DFT results

Compound	Space group	Case	lab value	Functional	Remark	Result
NbSe2	P6_3/mmc	sheet, number of layers: 2	-	PBE+D3(BJ)	-	cleavage energy 0.67 J/m^2
In6Al	C2/m	(100) facet, thickness t = 17.5 Å	-	DFT (LDA)	doubtful: it includes the strain energy of another functional's geometry	surface energy 0.51 J/m^2
rutile MgF2	P42/mnm	(100) surface, 9.4 Å film	-	PBEsol+D3	-	surface energy 1.03 J/m^2
MoGe2	Pnma	-	-	DFT-PBE	doubtful: it includes the strain energy of another functional's geometry	heat of formation -0.14 eV atom⁻¹
PtNiGeSi	P2_1/m	-	-	DFT-PBE	-	atomic volume 14.6 Å3/atom
Ruddlesden-Popper Sr2MnO4	-	(001) facet, thickness t = 18.8 Å	-	DFT-PBE	not the ground state	net spin moment 0.43 μB/atom
LaBi3	Pm-3m	-	-	vdW-DF2	-	atomic volume 36.2 Å3/atom
GaAs	-	(110) facet, thickness t = 4.0 Å	bulk GaAs (zincblende, F-43m): band gap 1.43 eV	SCAN	-	calculated electronic band gap 1.76 eV
w-BN	-	(11-20) facet, thickness t = 5.1 Å	bulk BN (hexagonal, P63/mmc): band gap 6.0 eV	HSE06@PBE	-	calculated electronic band gap 5.43 eV
TaMoSSe3	P3m1	Cl_Se (site 1 of 3), doped with 16.7% chlorine and biaxially strained by +1% in the (0001) plane	-	DFT-PBE	-	electronic density of states near the Fermi level (within about 0.4 eV) 0.190 states/eV per atom
In2AlNP2	P3m1	(11-20) facet, thickness t = 7.7 Å	-	RPBE	-	ionisation energy 5.24 eV
GeAsSe	Pnna	sheet, 2 layers	-	PBE+D3(BJ)	-	electron band mass 0.48 m₀
TaNbO5	Pmc2_1	-	-	r²SCAN+rVV10	doubtful: it includes the strain energy of another functional's geometry	Ta2O5–Nb2O5 mixing energy (Pbam endmembers as reference) 1.586 meV/atom
cubic BaSnO3	-	Zr_Sn, site fraction 1/8	undoped BaSnO3 (perovskite, Pm-3m): band gap 3.1 eV	HSE06@PBE	-	calculated width of the largest electronic gap close to E_F 2.945 eV; calculated gap between the highest occupied and lowest unoccupied levels 2.945 eV
FePd	R-3m	(11-20) facet, thickness t = 5.4 Å	-	DFT-PBE	-	mean nearest-neighbour (NN) spacing 2.515 angstrom; film thickness (nucleus to nucleus) 4.104 angstrom; minimum distance between any two atoms 2.428 angstrom
TiSiC2	P3m1	P substituting for C (next to 1 Si and 3 Ti), under -1.5% of biaxial strain in the (0001) plane (on the ordered crystal's own axes), 1 in 16	-	DFT (LDA)	doubtful	total magnetic moment per cell 0.349 μ_B; largest atomic spin magnetic moment 0.061 μ_B
Nb3VO8	C222	-	-	DFT (LDA)	-	atomic volume 11.0 Å3/atom
PbCaZrTiO6	I-4	-	-	DFT (LDA)	-	hole effective mass m_h* harmonically averaged over directions 1.215 m₀; ω_max(Γ) of the simulation cell 816.4 cm-1
Na4Br3F	Pm-3m	-	-	PET-MAD-S 1.6 (machine-learned potential)	-	G_H 14.30 GPa; E_Hill 35.96 GPa; ω_max(Γ) of the simulation cell 202.6 cm-1; ν_H 0.257; longitudinal sound velocity v_l (polycrystalline) 3.769 km/s; shear sound speed (polycrystalline) 2.155 km/s
WTiTe4	-	sheet	-	DFT-PBEsol	-	lattice constant b 6.261 angstrom; mean nearest-neighbour (NN) spacing 2.725 angstrom; thickness between the outermost atoms 3.773 angstrom; mean nearest-neighbour (NN) distance of tellurium for a coordination number of 3 2.743 angstrom
ZrWC	P3m1	Zr_W^{×}, supercell of 27 atoms	-	DFT-r2SCAN	-	electronic density of states near the Fermi level (within about 0.4 eV) 0.479 states/eV per atom
VTi3Si4	Pmmm	Ta_Ti (site 3 of 3), site fraction 1/12	-	DFT-PBEsol	-	electronic density of states near the Fermi level (within about 0.4 eV) 0.638 states/eV per atom
GaSe	-	neutral Ga vacancy in a sheet, 36-atom cell	-	DFT-HSE06	doubtful	work function Φ 5.95 eV
AgCdAsS3	Cc	-	-	DFT-PBEsol	-	electron band mass 0.41 m₀